DFT results

Calculations on CsNa2PuCl6 (#146) with r2SCAN+rVV10 yield a magnetisation of 0.20 T.